{"formula": "single Si atom adsorbed on clean GaAs(110)", "xc": "r2SCAN+rVV10", "d_min(adatom–As) at the saddle point of the lowest-energy hopping path [angstrom]": 2.51, "vertical distance above the clean surface's outermost atom at the saddle of the minimum-barrier hop [angstrom]": 1.24, "Bader charge at the transition state of the lowest-barrier hop [e]": 0.21, "absolute Hirshfeld spin moment of the adatom at the saddle point of the easiest hop [μB]": 0.04}